First-principles data

intermetallic Ti₄CoPd [P4/mmm, #123], neutral Va_Ti center (13-fold site), periodic cell with 24 atoms
functional: r2SCAN+rVV10
N(E) within ~0.4 eV of EF: 0.777 states/eV per atom
spin polarisation near the Fermi level: 0.00 %
total spin magnetic moment of the cell: 6.017 μB
largest local magnetic moment (spin contribution): 1.208 μB

titanium platinum carbide (Ti₃PtC₂) [P6₃/mmc, #194]
functional: PBEsol
N(E) within ~0.4 eV of EF: 0.542 states/eV per atom

intermetallic Ta₂RhAl₃ [P6₃/mmc, #194], Nb_Ta center, 1 of 12 replaced
functional: PBEsol
N(E) within ~0.4 eV of EF: 0.594 states/eV per atom

Y3GeTe2 [Immm], neutral Te vacancy, 30-atom cell
functional: SOGGA
N(E) within ~0.4 eV of EF: 0.384 states/eV per atom

Ti₂CN [P-1, #2], Si_C center (site 1 of 2), 1 of 6 replaced
functional: r²SCAN
N(E) within ~0.4 eV of EF: 0.330 states/eV per atom

AlB2-type vanadium diboride, S_B center, 1 of 16 replaced
functional: LDA
N(E) within ~0.4 eV of EF: 0.545 states/eV per atom

intermetallic Au₃Sn₂Bi₂ [C2/m, #12], As_Bi center, As doping level: 25%
functional: PBEsol
N(E) within ~0.4 eV of EF: 0.417 states/eV per atom

tin germanide (SnGe₄) [Cm, #8], neutral Va_Ge center (site 8 of 8), periodic cell with 30 atoms
functional: TASK
N(E) within ~0.4 eV of EF: 0.186 states/eV per atom

intermetallic PtPd₂Al [Fmmm, #69], Pb_Al center, 1 of 8 replaced
functional: HSE06
N(E) within ~0.4 eV of EF: 0.385 states/eV per atom

Ca4Pd3PtIn2 [P1]
functional: r2SCAN+SOC
N(E) within ~0.4 eV of EF: 0.383 states/eV per atom

TaSc₈SbS₄ [Amm2, #38]
functional: rev-vdW-DF2
N(E) within ~0.4 eV of EF: 0.787 states/eV per atom

Sc7As2Te2 [Imm2], neutral Sc vacancy (5-fold site), 33-atom cell
functional: r²SCAN
remark: doubtful: the average over energy may be far from the value at the Fermi level itself, and can even change the other way
N(E) within ~0.4 eV of EF: 0.869 states/eV per atom

magnesium palladium antimonide (MgPd₄Sb) [C2/m, #12], neutral Sb_Pd center (next to 3 Mg, 7 Pd and 2 Sb), periodic cell with 36 atoms
functional: PBEsol
N(E) within ~0.4 eV of EF: 0.389 states/eV per atom

zirconium rhodium arsenide (ZrRhAs) [Pnma, #62], Cu_Rh center, Cu doping level: 12.5%
functional: v2-sregTM
N(E) within ~0.4 eV of EF: 0.401 states/eV per atom

Ba2Mg6SiGe2 [Amm2]
functional: PBEsol
N(E) within ~0.4 eV of EF: 0.395 states/eV per atom
formation energy referenced to the P-62m phases of Ba₂Mg₆Ge₃ and Ba₂Mg₆Si₃: -0.022 meV per atom

SnGe₃Si [Cm, #8], neutral Ge_Si center (site 2 of 2), periodic cell with 30 atoms
functional: AM05
N(E) within ~0.4 eV of EF: 0.068 states/eV per atom

BaAg4Sb2 [P42/mnm]
functional: r2SCAN+SOC
N(E) within ~0.4 eV of EF: 0.213 states/eV per atom

La2PtAl3 [R-3m], Pb substituting for Al, 1 in 12
functional: rev-vdW-DF2
N(E) within ~0.4 eV of EF: 0.612 states/eV per atom

hafnium zirconium aluminum carbide (HfZr₃Al₂C₂) [P3m1, #156], neutral Va_Al center (next to 6 Al and 6 Zr), periodic cell with 32 atoms
functional: r2SCAN-L
N(E) within ~0.4 eV of EF: 0.441 states/eV per atom

intermetallic Mg₅AgSn₄ [P4/mmm, #123], neutral Mg_Sn center (site 1 of 2), periodic cell with 40 atoms
functional: PBEsol+D3(BJ)
N(E) within ~0.4 eV of EF: 0.421 states/eV per atom

Sr5Ag2Zn [Fmmm], Y substituting for Sr (9-fold site), 1 in 20
functional: PBEsol
N(E) within ~0.4 eV of EF: 0.843 states/eV per atom

WPtCu [P4/nmm], neutral Cu-on-W antisite, 54-atom cell
functional: PBEsol
N(E) within ~0.4 eV of EF: 0.445 states/eV per atom

intermetallic NiCuSn₂ [P-3m1, #164], In_Sn center, 1 of 18 replaced
functional: LDA
N(E) within ~0.4 eV of EF: 0.418 states/eV per atom

LaPtNiAl [R3m], neutral Ni interstitial, 32-atom cell
functional: HSE06
N(E) within ~0.4 eV of EF: 0.462 states/eV per atom

Ge3Si6C [Imm2], neutral C-on-Ge antisite (site 2 of 3), 50-atom cell
functional: r²SCAN
remark: doubtful: the average over energy may be far from the value at the Fermi level itself, and can even change the other way
N(E) within ~0.4 eV of EF: 0.046 states/eV per atom

intermetallic YGa₄Al [Pmma, #51], neutral Va_Ga center (next to 4 Al, 6 Ga and 2 Y), periodic cell with 48 atoms
functional: LDA
N(E) within ~0.4 eV of EF: 0.375 states/eV per atom

5H-AlCaSi, Ti_Ca center (site 3 of 3), 1 of 15 replaced
functional: PBEsol
N(E) within ~0.4 eV of EF: 0.342 states/eV per atom

intermetallic MgNb₂Ir₃ [P4/mmm, #123], neutral Ir_Mg center, periodic cell with 24 atoms
functional: v2-sregTM
N(E) within ~0.4 eV of EF: 0.911 states/eV per atom

IrNi2Sb6 [P-31m], Pt substituting for Ni, 1 in 6
functional: SOGGA
N(E) within ~0.4 eV of EF: 0.316 states/eV per atom

intermetallic Co₂AgCu [P3m1, #156], Mg_Cu center (next to 3 Ag and 9 Cu), Mg doping level: 11.1%
functional: PBEsol
N(E) within ~0.4 eV of EF: 0.777 states/eV per atom
spin polarisation near the Fermi level: -54.77 %
total spin magnetic moment of the cell: 29.2 μB
largest local magnetic moment (spin contribution): 1.715 μB

intermetallic V₆MoFe [P4/mmm, #123], neutral Va_V center (site 1 of 3), periodic cell with 32 atoms
functional: r2SCAN-L
N(E) within ~0.4 eV of EF: 1.044 states/eV per atom

GaZn₂NiIr₂Zr₃ [Cm, #8], Sc_Zr center (site 1 of 2), 1 of 9 replaced
functional: r²SCAN
N(E) within ~0.4 eV of EF: 0.623 states/eV per atom